low-cristobalite SiO₂(101) carrying 4.9 single (non-geminal) silanols per nm², methoxo(methyl)bis(methylcyclopentadienyl)hafnium adsorbed, cell footprint 1.63 nm², gas pressure set to 10 Pa / transition-state theory on optB88-vdW//r2SCAN+rVV10 (remark: not checked against measurements) / log₁₀ of the equilibrium fractional surface coverage of the undissociated molecule at 250 °C, reactions excluded: -3.8
bare (110) face of tungsten, bis(acetylacetonato)dioxomolybdenum adsorbed on a full inhibitor layer of butanethiol (bound by BuSH → C4H9S* + ½ H2; 6.1 per nm²), cell footprint 1.48 nm², gas pressure set to 10 Pa / transition-state theory on rev-vdW-DF2//r2SCAN+rVV10 (remark: not checked against measurements; with estimated vibrations) / log₁₀ of the equilibrium fractional surface coverage of the undissociated molecule at 250 °C, reactions excluded: -9.7
bare (0001) face of ruthenium, tricarbonyl(trimethylenemethane)ruthenium adsorbed on a full inhibitor layer of butyltrihydroxysilane (bound by Si(nBu)(OH)3 → SiC4H11O3* + ½ H2; 5.1 per nm²), cell footprint 1.57 nm², gas pressure set to 10 Pa / transition-state theory on r2SCAN+rVV10 (remark: not checked against measurements; with estimated vibrations) / log₁₀ of the equilibrium fractional surface coverage of the undissociated molecule at 250 °C, reactions excluded: -10.5
hydroxylated (1̄11) surface of monoclinic HfO₂ with terminal and bridging OH coverages of 2.3 and 2.3 nm⁻², respectively, HfCl4 adsorbed on a full inhibitor layer of aniline (bound by aniline + OH* → C6H6N* + H2O; 4.6 per nm²), less one molecule per cell,, cell footprint 1.31 nm², gas pressure set to 10 Pa / transition-state theory on ωB97M-V//r2SCAN+rVV10 (remark: not checked against measurements; with estimated vibrations) / log₁₀ of the equilibrium fractional surface coverage of the undissociated molecule at 250 °C, reactions excluded: -7.8
amorphous WO₃, OH coverage 4.1 nm⁻² (native WOx model), HfCl4 adsorbed on a full inhibitor layer of trimethoxy(propyl)silane (bound by Si(nPr)(OMe)3 + H* → SiC5H13O2* + CH4O; 2.0 per nm²), less one molecule per cell,, cell footprint 1.46 nm², gas pressure set to 10 Pa / transition-state theory on HSE06-D3(BJ)//r2SCAN+rVV10 (remark: not checked against measurements; one patch of a glass that a learned potential made; with estimated vibrations) / log₁₀ of the equilibrium fractional surface coverage of the undissociated molecule at 250 °C, reactions excluded: 0.0
bare TiN(100), Mo(CO)6 adsorbed on a full inhibitor layer of butylphosphonic acid (bound by BuPO3H2 → PC4H10O3* + ½ H2; 5.6 per nm²), less one molecule per cell,, 1.78 nm² cell, gas at 10 Pa / transition-state theory on rev-vdW-DF2//r2SCAN+rVV10 (remark: not checked against measurements; its electronic state is in doubt; with estimated vibrations) / log₁₀ of the equilibrium fractional surface coverage of the undissociated molecule at 250 °C, reactions excluded: -9.0
hydroxylated rutile-type SnO₂(110) with 4.7 μ1-OH and 4.7 μ2-OH per nm², tetrakis(dimethylamido)hafnium adsorbed, cell footprint 1.29 nm², gas pressure set to 10 Pa / transition-state theory on rev-vdW-DF2//r2SCAN+rVV10 (remark: not checked against measurements; a lower, reacted state exists; an electron probably moves on adsorption; sensitive to the slab's thickness) / log₁₀ of the equilibrium fractional surface coverage of the undissociated molecule at 250 °C, reactions excluded: -5.2
a-InGaZnO₄ slab with 6.9 surface OH per nm², MoF6 adsorbed, cell footprint 1.16 nm², gas pressure set to 10 Pa / transition-state theory on rev-vdW-DF2//r2SCAN+rVV10 (remark: not checked against measurements; a lower, reacted state exists; includes a rearrangement of the surface; one patch of a glass that a learned potential made; the slab has a lower form) / log₁₀ of the equilibrium fractional surface coverage of the undissociated molecule at 250 °C, reactions excluded: 0.0
a-Al₂O₃ slab with 7.2 surface OH per nm², MoCl5 adsorbed on a full inhibitor layer of octylphosphonic acid (bound by OctPO3H2 → OctPO3H2*; 4.5 per nm²), cell footprint 1.11 nm², gas pressure set to 10 Pa / transition-state theory on HSE06-D3(BJ)//r2SCAN+rVV10 (remark: not checked against measurements; one patch of a glass that a learned potential made; the reference layer relaxed to a lower form; the slab has a lower form; with estimated vibrations) / log₁₀ of the equilibrium fractional surface coverage of the undissociated molecule at 400 °C, reactions excluded: -9.7
Mo(110) + (2×1)-O(3-fold hollow) at θ = 1/2, HfCl4 adsorbed on a full inhibitor layer of butanethiol (bound by BuSH → C4H9S* + ½ H2; 5.0 per nm²), less one molecule per cell,, cell footprint 1.82 nm², gas pressure set to 10 Pa / transition-state theory on rev-vdW-DF2//r2SCAN+rVV10 (remark: not checked against measurements; the reference layer relaxed to a lower form; with estimated vibrations) / log₁₀ of the equilibrium fractional surface coverage of the undissociated molecule at 250 °C, reactions excluded: -9.8
bare (0001) face of cobalt, bis(cyclopentadienyl)cobalt adsorbed on a full inhibitor layer of acetic acid (bound by AcOH → C2H3O2* + ½ H2; 6.8 per nm²), cell footprint 1.47 nm², gas pressure set to 10 Pa / transition-state theory on rev-vdW-DF2//r2SCAN+rVV10 (remark: not checked against measurements; its electronic state is in doubt; with estimated vibrations) / log₁₀ of the equilibrium fractional surface coverage of the undissociated molecule at 250 °C, reactions excluded: -10.6
bare (111) face of copper, tetraisopropoxohafnium adsorbed on a full inhibitor layer of acetic acid (bound by AcOH → C2H3O2* + ½ H2; 6.7 per nm²), cell footprint 1.48 nm², gas pressure set to 10 Pa / transition-state theory on r2SCAN+rVV10 (remark: not checked against measurements; with estimated vibrations) / log₁₀ of the equilibrium fractional surface coverage of the undissociated molecule at 250 °C, reactions excluded: -9.0
Si(110), with one H on each top Si atom, tetrakis(ethylmethylamido)hafnium adsorbed, 1.25 nm² cell, gas at 10 Pa / transition-state theory on rev-vdW-DF2//r2SCAN+rVV10 (remark: not checked against measurements; crowded by its periodic images) / log₁₀ of the equilibrium fractional surface coverage of the undissociated molecule at 250 °C, reactions excluded: -8.8
hydroxylated monoclinic ZrO2(-111), with 4.5 bridging OH per nm², carrying the product of Ru(C6H6)(chd) → Ru(C6H6)* + chd, H2 adsorbed, cell footprint 1.33 nm², gas pressure set to 10 Pa / transition-state theory on HSE06-D3(BJ)//r2SCAN+rVV10 (remark: not checked against measurements) / log₁₀ of the equilibrium fractional surface coverage of the undissociated molecule at 250 °C, reactions excluded: -8.0
GaN(0001) with θ(OH) = 0.75 and θ(H₂O) = 0.25 per top-layer Ga atom, HfCl4 adsorbed, cell footprint 1.05 nm², gas pressure set to 10 Pa / transition-state theory on ωB97M-V//r2SCAN+rVV10 (remark: not checked against measurements; includes a surface proton's move; the polar slab has an unscreened field; the slab has a lower form) / log₁₀ of the equilibrium fractional surface coverage of the undissociated molecule at 250 °C, reactions excluded: 0.0
a-Si₃N₄ with 4.3 NH₂/nm² and 4.3 NH/nm², bis(ethylcyclopentadienyl)ruthenium adsorbed on a full inhibitor layer of phenol (bound by phenol → C6H5O* + H*; 1.7 per nm²), less one molecule per cell,, cell footprint 1.16 nm², gas pressure set to 10 Pa / transition-state theory on ωB97M-V//r2SCAN+rVV10 (remark: not checked against measurements; one patch of a glass that a learned potential made; the slab has a lower form; with estimated vibrations) / log₁₀ of the equilibrium fractional surface coverage of the undissociated molecule at 250 °C, reactions excluded: -2.1